Calculated properties

optB88-vdW gives Al2AsPO8 (P222) (remark: doubtful) a harmonic average of the effective mass of holes over crystal directions of 4.553 m_0.

PBEsol+D3 gives AuNaClI (Pmm2, No. 25) a harmonic average of the effective mass of holes over crystal directions of 1.162 m_0.

r2SCAN meta-GGA gives V2CdO6 (Fm-3m, No. 225) (remark: doubtful: the gap is so narrow that the bands may be inverted) a harmonic average of the effective mass of holes over crystal directions of 1.656 m_0.

DFT-LDA gives AlGa2InO6 (Cm, No. 8) (external pressure of 9 GPa) a harmonic average of the effective mass of holes over crystal directions of 2.626 m_0.

GLLB-SC predicts that Al8P7As (Cm, No. 8) (under biaxial strain of -1% in the (010) plane) has a harmonic average of the effective mass of holes over crystal directions of 0.364 m_0.

DFT-LDA gives SnCdO2 (P4/nmm, No. 129) (external pressure of 1 GPa) a harmonic average of the effective mass of holes over crystal directions of 0.773 m_0.

DFT (PBEsol) predicts that SnHf3O8 (Amm2, No. 38) (remark: doubtful) has a harmonic average of the effective mass of holes over crystal directions of 1.462 m_0.

DFT (PBEsol) gives TiSi4C5 (R3m) a harmonic average of the effective mass of holes over crystal directions of 0.797 m_0.

DFT (PBE) predicts that paraelectric NbLiO3 (R-3c, No. 167) has a harmonic average of the effective mass of holes over crystal directions of 1.830 m_0.

DFT (PBEsol) predicts that GeSiO2S2 (C2, No. 5) ([010]–[100] shear strain: +2.25%) (remark: doubtful) has a harmonic average of the effective mass of holes over crystal directions of 2.171 m_0.

r2SCAN+rVV10 predicts that PtHfS4 (P3m1, No. 156) has a harmonic average of the effective mass of holes over crystal directions of 1.213 m_0.

DFT (PBE) predicts that BaCO3 (Pnma, No. 62) has a harmonic average of the effective mass of holes over crystal directions of 2.306 m_0.

AM05 gives MgSrSe2 (P4/mmm, No. 123) a harmonic average of the effective mass of holes over crystal directions of 0.306 m_0.

optB86b-vdW gives Li9P2N (R-3m, No. 166) (under biaxial strain of -3% in the (10-10) plane) a harmonic average of the effective mass of holes over crystal directions of 0.999 m_0.

DFT-LDA predicts that Ca2SnGeF8 (P4mm) (on the lattice of Sr2SnGeF8) (remark: doubtful) has a harmonic average of the effective mass of holes over crystal directions of 6.223 m_0.

RPBE gives Zn2SeTe (P3m1, No. 156) a harmonic average of the effective mass of holes over crystal directions of 0.207 m_0, a G_Hill of 22.46 GPa, an isotropic Young's modulus in the Voigt–Reuss–Hill (VRH) scheme of 57.34 GPa, an elastic stiffness constant C11 of 74.30 GPa and an elastic stiffness constant C12 of 30.12 GPa.

DFT-LDA gives YGaIn4N6 (Cm, No. 8) (remark: doubtful) a harmonic average of the effective mass of holes over crystal directions of 1.814 m_0.

mBJ gives B1 LiCl (remark: doubtful) a harmonic average of the effective mass of holes over crystal directions of 1.429 m_0.

DFT (PBE) gives rutile MgF2 (P42/mnm) (+0.8% uniaxial strain along [110]) a harmonic average of the effective mass of holes over crystal directions of 3.094 m_0, an elastic strain energy of 0.235 meV/atom and a longitudinal stress in uniaxial tension (+) or compression (−) of 1.375 GPa.

DFT (PBEsol) gives GeSi2O6 (C2) (+0.8% uniaxial strain along [001]) (remark: doubtful) a harmonic average of the effective mass of holes over crystal directions of 3.485 m_0.

DFT (PBEsol) gives VTaCu6Se8 (P-4m2, No. 115) (under biaxial strain of +2% in the (001) plane) a harmonic average of the effective mass of holes over crystal directions of 0.598 m_0, an elastic strain energy of 4.483 meV/atom and an average in-plane stress (tensile positive) of 1.737 GPa.

vdW-DF-cx predicts that HfZrPb2O6 (Pmm2, No. 25) has a harmonic average of the effective mass of holes over crystal directions of 0.606 m_0.

DFT (PBE) predicts that InB5Al2N8 (I-4m2) has a harmonic average of the effective mass of holes over crystal directions of 0.895 m_0.

revPBE+D3(BJ) predicts that Zn3CdS4 (P3m1, No. 156) ([0001]–[11-20] shear strain: +2.25%) has a harmonic average of the effective mass of holes over crystal directions of 0.507 m_0.